Within r2SCAN on r2SCAN+rVV10 geometries, the reaction S-S + NH3 → S-NH2 + H-S of one molecule with one S-S bond in amorphous GeS2 (at one 2.05 Å bond picked for a low transition state and for a low product, with the attacked S bonded to 1 S and 1 Ge, and the leaving S to 1 S and 1 Ge at an angle of 104° to the bond) (remark: not checked against measurements; a learned potential made the glass; other bonds change too) is found to have an insertion energy of the intact molecule from the gas phase to a site beside the bond in the empty glass of -1.34 eV. Within r2SCAN+rVV10, the reaction Hf-O + HBr → Hf-Br + H-O of one molecule with one Hf-O bond in a-Hf$_2$Si$_2$O$_5$N$_2$ (at one 2.02 Å bond picked for a low transition state, with the attacked Hf bonded to 3 O and 2 N, and the leaving O to 1 Si and 1 Hf at an angle of 104° to the bond) (remark: not checked against measurements; a learned potential made the glass; the search is unsure in glasses with a metal) is found to have an insertion energy of the intact molecule from the gas phase to a site beside the bond in the empty glass of 0.41 eV. The reaction Si-CH3 + HBr → Si-Br + CH4 of one molecule with one Si-CH3 bond in porous organosilica glass (SiCOH) with Me/Si = 2/3 (simulation cell: Si$_{27}$C$_{18}$O$_{45}$H$_{54}$) (one representative site, d(Si–C) = 1.84 Å, attacked Si bound to 3 O + 1 C, leaving C to 3 H + 1 Si, ∠Si–C–X = 110°, 111°, 111°) was studied in rev-vdW-DF2 on r2SCAN+rVV10 geometries (remark: not checked against measurements; the glass is a bond-switching model), where its insertion energy of the intact molecule from the gas phase to a site beside the bond in the empty glass equals -0.39 eV. Within rev-vdW-DF2 on r2SCAN+rVV10 geometries, the reaction Ge-Se + NH3 → Ge-NH2 + H-Se of one molecule with one Ge-Se bond in a-GeSe$_2$ (one scissile bond of 2.37 Å selected for a low-lying transition state, with 4 Se around the target Ge and 2 Ge around the leaving Se, whose other bond is at 101° to it) (remark: not checked against measurements; a learned potential made the glass) is found to have an insertion energy of the intact molecule from the gas phase to a site beside the bond in the empty glass of -0.37 eV. Within PBE0-D3(BJ) on r2SCAN+rVV10 geometries, the reaction Zn-O + H2 → Zn-H + H-O of one molecule with one Zn-O bond in a-InGaZnO$_4$ (single typical site, bond length 2.05 Å, first shell of target Zn: 5 O, of leaving O: 2 In and 2 Zn, angles to the bond at O: 94°, 101°, 118°) (remark: not checked against measurements; a learned potential made the glass; the search is unsure in glasses with a metal) is found to have an insertion energy of the intact molecule from the gas phase to a site beside the bond in the empty glass of 1.20 eV.